Simulation summary

r2SCAN-D4//ωB97X-D3(BJ) predicts that the gas-phase dissociation SiCl(NMe2)2 → SiCl(NMe2) + NMe2 (remark: not checked against measurements) has a bond dissociation energy at 0 K of 1.97 eV.
PBEsol on HSE06 geometries gives fluorine at a substitutional site in cubic diamond (C) (charge 0, spin 3/2, about C3v symmetry, nucleus: C with 4 C at 1.53 to 1.55 Å, 2.31 Å from the atom with the most spin, mean of 3 alike) (remark: a state with opposed spins is lower; not HSE06's ground state) an A_iso(¹³C) of 16.2 MHz, an axial component b of the carbon-13 hyperfine tensor (A∥ = a + 2b) of 1.85 MHz and an integrated spin magnetization in the atom's Voronoi volume of 0.047 electrons.
scalar-relativistic r2SCAN predicts that a pair of neutral He and Cr atoms in vacuum (lowest-energy electronic state found) has an energy of the second-lowest electron configuration found relative to the lowest at r = 1.2 Å of 0.01 eV, an energy of the second-lowest electron configuration found relative to the lowest at r = 1.3 Å of 0.25 eV, an energy of the second-lowest electron configuration found relative to the lowest at r = 1.4 Å of 0.46 eV, an energy of the second-lowest electron configuration found relative to the lowest at r = 1.5 Å of 0.64 eV and an energy of the second-lowest electron configuration found relative to the lowest at r = 1.6 Å of 0.79 eV.
ωB97M-V//r2SCAN+rVV10 predicts that the etch step (*Ge)2(*GeCl)GeCl + HCl(g) → (*Ge)(*GeCl)GeCl2 + *GeH (HCl breaking the Ge-Ge back bond) on mono-Cl-terminated Ge(100)-(2×1) (one Cl bonded to each dimer atom) (in-plane supercell area: 1.28 nm2) (remark: not checked against measurements) has an adsorption energy before reaction (negative if bound) of -0.15 eV and a reaction energy from the separated reactants to the product of 0.31 eV.
HSE06 + Boltzmann transport with a constant mean free path gives AlB2-type YSi2 (r2SCAN-optimized geometry) (remark: the same calculation in r2SCAN missed its lab check; the lattice has imaginary phonons at 295 K in one or more functionals; the mean Hall coefficient's sign depends on the scattering that is assumed) a normal Hall coefficient at 295 K (low field along a, negative for n-type conduction) of -0.021 ×10⁻¹⁰ m³/C, a weak-field ordinary Hall constant at 295 K for a c-axis field (positive if hole-like) of 1.03 ×10⁻¹⁰ m³/C and a directionally averaged low-field Hall coefficient R0 at T = 295 K of 0.331 ×10⁻¹⁰ m³/C.
DFT (r2SCAN) gives a Zn atom (bonded to 4 O; 2.45 Å from the defect) at an O vacancy (charge 0; the missing O was bonded to 1 In and 3 Zn; nearest metals In at 1.5 Å, Zn at 1.7 Å, Zn at 2.4 Å, Zn at 2.4 Å and In at 3.4 Å) in amorphous indium zinc oxide with an atomic In:Zn ratio of 1:1 (remark: such values missed their lab check; a learned potential made the glass) a ⁶⁷Zn quadrupolar coupling constant C_Q of 29.3 MHz and an EFG tensor asymmetry of 0.79.
HSE06-D3(BJ)//r2SCAN+rVV10 with a ωB97M-V cluster correction predicts that the reaction Si-H* + MoO2Cl2 → Si-Cl* + MoHO2Cl (ligand's swap with surface hydrogen) on Si(100)-(2×1), with one H on each dimer atom (1.18 nm² cell) (remark: not checked against measurements) has an adsorption energy before reaction (negative if bound) of -0.60 eV, an energy change on going from the separated reactants to the separated products of 0.31 eV, a reaction energy ΔE, separated reactants → adsorbed products (before desorption) of -0.31 eV and an energy of desorption of the gaseous product of 0.61 eV.
optB88-vdW//rev-vdW-DF2 gives the CH3CHNCH3* → CH3CNCH3* + H* step on the Si-terminated RhSi(011) slab (MnP prototype, axes b < a < c) (remark: not checked against measurements) a reaction energy with each species adsorbed separately of 0.02 eV.
DFT-PBEsol gives the band of the scissor of NH2 bonded to Al and Hf (mixed with the scissor of NH2 bonded to Al; one mode per cell) at the reacting site after the step N-H* + HfCl4 → N-HfCl3* + HCl on AlN(10-10) slab with a single H adsorbed on every top-layer N and a single NH2 on every top-layer Al (slab model with a cell area of 0.9 nm²) (remark: not checked against measurements; the product may have lower forms; rough, from few k-points) an IIR per cell (in-plane, x + y) of 31 km/mol.
hybrid DFT (HSE06) predicts that nickel incorporated on the zirconium sublattice in ZrO2 in P4_2/nmc, #137 (remark: less sure for a partly filled d or f shell; the host's gap may be too narrow; this method missed its lab check) has a (4+/3+) defect level above the top of the valence band of 1.26 eV, a (4+/3+) defect level below the bottom of the conduction band of 4.48 eV, a (3+/−) defect level above the top of the valence band of 1.63 eV, a (3+/−) defect level below the bottom of the conduction band of 4.11 eV, a (−/2−) defect level above the top of the valence band of 1.93 eV and a (−/2−) defect level below the bottom of the conduction band of 3.81 eV.
r2SCAN+rVV10 predicts that Al(CH3)3 adsorbed on the bare TaC(100) surface (adsorbed as the whole molecule, 0.78 per square nanometre) (remark: this method missed its lab check; counts from the monomer, though the vapour can be largely dimers) has an E_ads (negative for stable adsorption) of -2.21 eV.
ωB97X-D3(BJ) gives gaseous Sn(OAc)⁻ (triplet, rearranged, anion of: (acetato)tin) a zero-point energy of 1.366 eV, a smallest harmonic wavenumber of 44 1/cm and a highest vibrational frequency in the harmonic approximation of 3159 1/cm.
transition-state theory on r2SCAN+rVV10 predicts that a single Ru adatom on one layer of pseudomorphic W on Mo(110) (remark: not checked against measurements; the added element's arrangement is assumed) has a Γ_hop per path in the easiest direction at 25 °C of 0.0053 s⁻¹, a Γ_hop per path in the easiest direction at 100 °C of 4.4 s⁻¹, a Γ_hop per path in the easiest direction at 250 °C of 9400 s⁻¹ and a Γ_hop per path in the easiest direction at 400 °C of 660000 s⁻¹.
DFT-PBEsol predicts that beryllium-doped wurtzite ZnO (16.7% of cation sites) (relaxed lattice parameters and positions (zero stress), one Zn40Be8O48 SQS, no configurational averaging) (remark: not checked against measurements) has a thickness-mode electromechanical coupling coefficient kt² of 5.6 %.
BEEF-vdW on rev-vdW-DF2 geometries gives an ordered monolayer of the sulfonic acid C12H26O3S (R-SO3H → RSO3* + ½ H2, R = dodecyl) on bare Cu(100) surface (remark: not checked against measurements; a small difference, which magnifies errors) an energy change per molecule added on taking the packing density from 3.94 to 4.51 per nm² (negative if energy is released) of -2.0 eV and an energy change per molecule added on taking the packing density from 4.51 to 5.26 per nm² (negative if energy is released) of 2.3 eV.
PBEsol ΔSCF on r2SCAN+rVV10 geometries predicts that a C atom (in C3H7O; bonded to H, O and 2 C) of reacted acetone (turned into C3H7O (with H from the slab, on Ru)) on Ru(0001), with a full layer of H in fcc hollows (coverage 0.99 per nm²) (remark: not checked against measurements; other products may be lower) has a core-level C 1s binding-energy shift (relative to C bonded to O and 2 C in gaseous acetone, after adding the adsorbate-free surface's work function) of -2.51 eV.
LAK on r2SCAN geometries gives an O atom (bonded to 4 In; 2.75 Å from the defect) at an O vacancy holding one H (charge -1; as H on metal; the missing O was bonded to 4 In; nearest metals In at 1.8 Å, In at 2.0 Å, In at 2.6 Å, In at 2.8 Å and In at 3.4 Å) in amorphous oxide with a metal composition of In:Ga:Zn = 4:1:1 (remark: such values missed their lab check; a learned potential made the glass; it may ionize in a larger cell; metals trap two of the electrons, and in HSE06 such forms are almost never as stable as charge +1) a ¹⁷O QCC (C_Q) of -1.58 MHz.
HISS predicts that oxygen vacancy in amorphous mixed Ga–Zn oxide, metal ratio Ga:Zn = 1:5 (sample #5 (150 atoms), Fermi level at the CBM, relative to ½O2) (remark: a learned potential made the glass; not checked against measurements) has a site-minimum formation energy, charge +2 of 4.13 eV and a site-minimum formation energy, charge 0 of 3.15 eV.
DFT (r2SCAN) gives an O atom (bonded to 1 In, 1 Ga and 2 Zn at 1.87 to 2.17 Å) in amorphous In-Ga-Zn oxide (In:Ga:Zn = 1:4:1) (defect-free, quenched sample 2) (remark: such values missed their lab check; a learned potential made the glass) a ¹⁷O QCC (C_Q) of -3.53 MHz and an EFG tensor asymmetry of 0.20.
DFT (r2SCAN) predicts that Mo at the coincidence interface of Rh(111) with Ti-terminated TiN(111) (one solute atom per 1.00 nm², matched at 16:13 surface cells, rotated by 13.9°, TiN strained by -0.4% and -0.4%) (remark: this method missed its lab check; an idealized interface, with no sites tried inside the TiN; the conductor would break within itself first) has a Rice-Wang embrittlement energy per solute atom, signed negative for embrittlers and positive for cohesion enhancers, solute ending up on the TiN fracture surface of 2.75 eV and a segregation-induced change in W_sep per unit area (solute staying on the TiN fracture surface) of 0.44 J m-2.
r2SCAN+rVV10 predicts that a free-standing (101) film of 7 cation layers cut from polar orthorhombic (Pca21) Hf0.5Zr0.5O2 (polar axis c, Hf and Zr in alternate planes, bare) (remark: not checked against measurements; the k-mesh can miss a band edge) has a bulk-based EA of the positively polarized surface of 1.17 eV and an electron affinity of the P− face measured from the bulk EC of 3.08 eV.
LAK on r2SCAN geometries gives an In atom (bonded to 5 O at 2.07 to 2.28 Å) in amorphous oxide with a metal composition of In:Ga:Zn = 3:1:2 (no defects, quench #7) (remark: such values missed their lab check, which had only other elements; a learned potential made the glass) a ¹¹⁵In quadrupole coupling C_Q (eQV_zz/h) of -212 MHz.
RPBE on rescaled r2SCAN geometries gives a freestanding nanowire (growth direction [111], diameter 0.56 nm) of RuSi in Pm-3m, #221 (periodic Ru5Si5 cell of 10 atoms, current parallel to the wire, at 300 K) (remark: not checked against measurements; very sensitive to the Fermi level) a ballistic conductance of 1.44 G₀, a Sharvin conductance per unit area of 0.444 ×10¹⁵ S/m², a ballistic conductance per area normalized to the bulk value of 0.997, a relative conductivity σ/σ_bulk (constant-τ approximation, same τ for both) of 0.304 and a relative contribution of the majority spin channel to the total ballistic conductance of 59 %.
scalar-relativistic MP2 gives an isolated pair of neutral Na and Pd atoms (lowest electronic state found, relative to the separate atoms) (remark: not checked against measurements; less sure, as one determinant describes the pair poorly) an interaction potential at an internuclear distance of 0.7 Å of 332.5 eV.
DFT (LDA) gives wurtzite AlN with B on 8.33% of the cation sites ((0001) film at +2% biaxial strain, one quasi-random Al44B4N48 cell, uniform polarization reversal through the layered hexagonal structure) (remark: not checked against measurements) a barrier height for polarization switching of 267.6 meV per formula unit and an energy of the polarization-reversed state with respect to the starting state, for a fixed dopant arrangement of 0.0 meV per formula unit.
DFT (r2SCAN) gives an O atom (bonded to 4 In; 3.61 Å from the defect) at an O vacancy (charge 0; the missing O was bonded to 2 In and 1 Ga; nearest metals Ga at 1.7 Å, In at 1.9 Å, In at 2.0 Å, Ga at 3.7 Å and In at 3.7 Å) in amorphous indium gallium oxide with an atomic In:Ga ratio of 1:1 (remark: not checked against measurements; a learned potential made the glass; the structure isn't a minimum in HSE06; with the core hole its sign may differ) an initial-state contribution to the O 1s binding energy shift from the average over O atoms in the defect-free film of -0.32 eV and an O 1s BE shift (initial state only, same atom, defective minus pristine) of 0.07 eV.
ωB97X-D3(BJ) predicts that gaseous InCl2(OH2)⁺ (singlet, cation of: aquadichloroindium) has a zero-point energy of 0.740 eV, a smallest harmonic wavenumber of 93 1/cm and a highest vibrational frequency in the harmonic approximation of 3860 1/cm.
HSE06 on r2SCAN geometries gives an In atom (neighbours O at 2.09, 2.15, 2.21 and 2.32 Å; nearest metal Ga at 3.00 Å; 2.01 Å from the defect) with the most spin in its sphere at an O vacancy (charge +1; the missing O was bonded to 2 In and 1 Ga; nearest metals In at 2.0 Å, In at 2.2 Å, Ga at 2.8 Å, Zn at 3.8 Å and Zn at 4.0 Å) in low-density amorphous InGaZnO4 (5.53 g/cm³) (remark: a learned potential made the glass; this form is never the stable one in HSE06) an integrated s spin density within the atom's PAW sphere of 0.135 electrons, a p-orbital spin population in the atom's PAW sphere of 0.077 electrons and a d-projected spin population within the atomic PAW sphere of 0.008 electrons.
LAK + defect scattering theory predicts that off-center Cl on Al's site in Pd2Al3 in P-3m1 (the 2d Al site) (remark: not checked against measurements) has a Δρ0,avg/c in the dilute limit of 28.8 μΩ cm per at.%.
hybrid DFT (HSE06) gives wurtzite Al0.75Sc0.25N with B on 12.5% of the cation sites (stress-free, one quasi-random Al30Sc12B6N48 cell, single domain) (remark: not checked against measurements) a piezoelectric modulus e33 of 2.80 C/m², a piezoelectric modulus e31 of -0.64 C/m², a piezoelectric modulus e15 of -0.21 C/m² and a substrate-clamped piezoelectric coefficient (e31,f) of -2.21 C/m².
ωB97X-D3(BJ) gives gaseous Y(NH2) (name: amidoyttrium) a harmonic vibrational wavenumber (mode 1 of 6, in increasing order) of 340 1/cm, a harmonic vibrational wavenumber (mode 2 of 6, in increasing order) of 470 1/cm, a harmonic vibrational wavenumber (mode 3 of 6, in increasing order) of 605 1/cm, a harmonic vibrational wavenumber (mode 4 of 6, in increasing order) of 1532 1/cm, a harmonic vibrational wavenumber (mode 5 of 6, in increasing order) of 3529 1/cm and a harmonic vibrational wavenumber (mode 6 of 6, in increasing order) of 3620 1/cm.
r2SCAN+rVV10//rev-vdW-DF2 gives Si atom adsorbed on the Al/Ir-terminated (110) surface of IrAl (remark: the same calculation in rev-vdW-DF2 missed its lab check) a formation energy ΔEf with respect to gaseous SiH4 and H2 of -0.92 eV.